DFT results

revPBE+D3(BJ) run on InGa4As5 in I-4m2 finished: energy of formation = -0.2 eV per atom
r2SCAN run on cubic spinel cobalt ferrite finished: volume = 11 Å³ per atom
r2SCAN run on CrMoN2 in P63/mmc, under biaxial strain of +1.2% in the (0001) plane finished: density of states within about 0.2 eV of the Fermi level = 0.649 states/eV per atom, energy relative to the unstrained cell = 4.950 meV/atom, mean in-plane stress, positive in tension = 7.449 GPa
r2SCAN run on Ru2CuAl6 in C2/m, pressurized to 10 GPa finished: density of states within about 0.2 eV of the Fermi level = 0.191 states/eV per atom
PBE run on CoNiSn2 in Pmm2, uniaxial ε_[100] = +2.4%, ε_⊥ = 0 finished: density of states within about 0.2 eV of the Fermi level = 0.627 states/eV per atom, mean Fermi velocity = 2.748 10⁵ m/s, spin polarisation near the Fermi level = -56.06 %, largest spin moment on one atom = 0.538 μB, energy relative to the unstrained cell = 3.779 meV/atom, uniaxial stress, positive in tension = 2.729 GPa
PBEsol run on tetragonal perovskite lead(II) titanate, under biaxial strain of +0.75% in the (100) plane (remark: without LO-TO splitting) finished: top optical phonon = 669 cm⁻¹ [lab value: unstrained PbTiO3 (tetragonal, P4mm): highest zone-centre phonon = 794 cm⁻¹ (single crystal, A1(LO3) mode, Raman)]
SevenNet-0 (machine-learned potential) run on MnNiP in P-62m, under biaxial strain of -1.2% in the (0001) plane finished: energy relative to the unstrained cell = 2.836 meV/atom, mean in-plane stress, positive in tension = -3.386 GPa
HSE06@PBE run on Sn3GeO8 in P2/m finished: calculated band gap = 2.3 eV